Computed values

[r²SCAN molecular dynamics] surface obtained by adding 1.1 F atoms per nm² to bare Al(110), recoil ejection of AlF from the surface, kick along the outward normal to the group AlF as a whole, which has 7 Al-Al bonds to the surface and whose Al lies 1.68 Å below the highest atom, 0.90 nm² cell at 0 K, one trajectory after a recoil of 2.492 eV: Δz of AlF at 16.52 fs = 0.52 Å, Δz of AlF at 35.39 fs = 1.04 Å, Δz of AlF at 58.28 fs = 1.56 Å, Δz of AlF at 84.43 fs = 2.03 Å, Δz of AlF at 120.39 fs = 2.53 Å